First-principles data

Task: estimate the DFT-HSE06 result for BeAu2O4 in No. 70.
Answer: calculated band gap 2.16 eV